At the PBEsol (partly with r2SCAN force constants) + T-matrix and Boltzmann transport level, C on B's site in cubic BAs in F-43m (charge +1, no free-carrier scattering, 1e20 defects/cm³) (remark: the same calculation in r2SCAN missed its lab check on dopants that give free carriers) shows a κ_lat at 300 K with the defects modeled as pure mass disorder of 1250 W/m·K and a phonon thermal conductivity at 300 K with defect-induced force-constant changes but no mass difference of 677 W/m·K.

According to r2SCAN+rVV10, a free-standing (001) film of 6 cation layers cut from θ (C2/m) Al2O3 (indexed on a 11.8 × 2.9 × 5.6 Å cell, at -2% biaxial strain, bare) (remark: not checked against measurements) has an effective CN in cation plane 1, numbered from the surface inward and averaged over both faces of 4.7, an effective CN in cation plane 2, numbered from the surface inward and averaged over both faces of 4.8 and an effective CN in cation plane 3, numbered from the surface inward and averaged over both faces of 4.9.

According to r2SCAN+rVV10//rev-vdW-DF2, Al(CH₃)ClI(a) → Al(CH₃)I(a) + Cl(a) on the Al-terminated (110) face of Al₃Ti (remark: this method puts whole depositions too far uphill) has a ΔE_rxn (species adsorbed separately) of 0.19 eV.

At the HISS level, Au_Si in β-Si₃N₄ (total magnetic moment 1 μB for q = 0 and 0 μB for q = -1) (remark: the spin is unsure; such values missed their lab check) shows a PL FWHM (0 K, electron capture, initial charge 0) of 0.49 eV and a full width at half maximum of the emission band at 0 K for hole capture at charge -1 of 0.46 eV.

According to B3LYP-D4/C-PCM with no outer waters, [Zn(C₂H₂O₂S)(H₂O)₄] (solvent: water) (octahedral, singlet, ligand bound by 1 carboxyl O and 1 thiol S; ligand, in any protonation state: thioglycolate) has an O–H bond length for the most positively charged H of 0.971 Å, a ZPE of 361.9 kJ mol⁻¹ and a Zn coordination number of 6.

At the r2SCAN+rVV10 level, the band of the bend of OH bonded to two Hf (the lower in wavenumber of 2 such; 2 modes per cell) at the reacting site before the step O-H* + MoO2Cl2 → O-MoO2Cl* + HCl on hydroxylated monoclinic HfO2(-111), with 2.3 terminal OH and 2.3 bridging OH per nm² (1.3 nm² cell) (remark: not checked against measurements) shows an IR band intensity per simulation cell (electric field along the surface normal) of 58 km/mol.

According to r²SCAN, Sr₂LiGe₃ in Fddd, #70 (r2SCAN-relaxed structure, a < b < c) (remark: its Fermi surface is small, so slight doping could change this greatly) has a ρλ along the a axis at constant λ of 211 ×10⁻¹⁶ Ω m², a (ρ₀λ)_b, constant mean free path of 112 ×10⁻¹⁶ Ω m², a product of bulk resistivity and electron mean free path for current along c, with constant mean free path of 251 ×10⁻¹⁶ Ω m² and a resistivity-mean free path product ρλ in the constant-λ approximation (from the orientationally averaged conductivity) of 170 ×10⁻¹⁶ Ω m².

At the ωB97X-D3(BJ) level, the exit-channel complex of the gas-phase AlH(CH₃)₂ + Al(C₂H₅)₃ → AlH(C₂H₅)(CH₃) + Al(C₂H₅)₂(CH₃) ligand exchange (in the singlet electronic state) shows a Al-C distance (shorter bond that the reaction breaks) of 2.13 Å, a Al-C Mayer bond order (shorter bond that the reaction breaks) of 0.60, a Al-C distance (longer bond that the reaction breaks) of 3.70 Å, a Al-C Mayer bond order (longer bond that the reaction breaks) of 0.00, an Al–C distance for the shorter bond formed in the reaction of 1.96 Å and a Mayer bond order (MBO) of the shorter Al–C bond made in the reaction of 1.09.

According to r²SCAN, R3m InGaZnO₄ with 25% of the Ga atoms replaced by Hf (3.1×10²¹ cm⁻³) (ordered uncharged dopants in a crystal with separate gallium and zinc layers, r2SCAN-optimized lattice of the undoped material, spin-orbit effects ignored) (remark: not checked against measurements) has a number of free electrons donated by each dopant atom of 1.

At the rev-vdW-DF2 on r2SCAN+rVV10 geometries level, the reaction Si-N + H2O → Si-OH + H-N of one molecule with one Si-N bond in SiBCN (amorphous, 8 at% H, model formula Si₂₈B₂₄N₅₄C₈H₁₀) (for a single Si–N bond of 1.71 Å chosen as representative, the attacked Si having 3 N and 1 C nearest neighbours and the leaving N having 1 H and 2 Si, at 114° and 128° to the bond) (remark: the same calculation in r2SCAN+rVV10 missed its lab check on reaction energies; the glass is a bond-switching model; this glass's gap and easiest reactions may be those of defects; the attacked bond doesn't fully break) shows an overall reaction energy from the free gas molecule and guest-free glass to the product (negative if downhill) of 1.07 eV.

At the rev-vdW-DF2 level, an ordered monolayer of the thiol C6H6S (R-SH → RS* + H*, R = phenyl, H* on a surface anion) on clean (1̄11) surface of monoclinic ZrO₂ (2.25 × 10¹⁴ molecules/cm², 1 per cell) shows a mean molecule–substrate bond count of 2 per molecule and a mean bond length between adsorbate S and surface Zr of 2.78 Å.

According to RPBE ΔSCF on r2SCAN+rVV10 geometries, an O atom (in C5MoO5; bonded to C; O-C 1.15 Å; one of 2 alike) of reacted Mo(CO)6 (split into C5MoO5 (on Ir and O) and CO (on Ir)) on Ir(111)-(2×2) with 0.25 ML of O in fcc sites (θ = 0.98 nm⁻²) (remark: its lab check passed, but had no case like this; other products may be lower) has an O 1s binding energy (referenced to the Fermi level, calibrated to one measured line) of 531.75 eV.

According to LC-ωPBE-D3(BJ)/SMD//B3LYP-D4, the aqueous Si(OH)₃-GeH₃ + F⁻ reaction (Si–Ge cleavage, SiGe cluster model) (associative attack at 1 molar etchant, with 3 more water molecules included explicitly) (remark: this method missed its lab check) has a complexation free energy at 25 °C (reactant complex minus separated reactants) of 17.9 kJ mol⁻¹, a ΔG of TS1 for Si-F bond formation at 25 °C with respect to the separate reactants of 44.7 kJ mol⁻¹, a relative Gibbs energy of intermediate 1 (adduct, 25 °C, separated reactants = 0) of 34.5 kJ mol⁻¹, a Gibbs energy at 25 °C of the second transition state, where the silicon–germanium bond breaks, referenced to infinitely separated reactants of 54.4 kJ mol⁻¹, a G(INT2) − G(separated reactants) at 25 °C (bond broken, new group on the center) of 27.3 kJ mol⁻¹ and a ΔG‡ for H transfer via TS3 measured from the separated reactants at 25 °C of 35.7 kJ mol⁻¹.

According to harmonic transition-state theory on optB88-vdW//rev-vdW-DF2, CH₃Br* dissociation to CH₃* + Br* on the (110) face of the γ phase of TiAl, Al-terminated (remark: the same calculation in rev-vdW-DF2 missed its lab check on barriers) has a log10 k_f(200 °C) in s⁻¹ of 6.0, a log10 k_f(300 °C) in s⁻¹ of 7.2, a log10 k_f(400 °C) in s⁻¹ of 8.0, a 300 °C reverse rate constant per site at unit coverages, log10(k/s⁻¹) of -4.6 and a log10 of the probability of reaction per surface impingement from the gas at 300 °C of -4.2.

At the CCSD(T)//ωB97X-D3(BJ) level, the electron-attachment-induced cleavage of vapor-phase CF₃CH₂OH into neutral CF₂CH₂OH and the atomic fluorine anion (parent molecule: 2,2,2-trifluoroethanol) (remark: not checked against measurements) shows a thermochemical threshold at 0 K of 2.10 eV.

At the CCSD(T)//ωB97X-D3(BJ) level, dissociative electron capture by gaseous IrF₂(NH₂) to give IrF(NH₂)⁻ and atomic fluorine (remark: not checked against measurements) shows a thermochemical threshold at 0 K of 1.82 eV.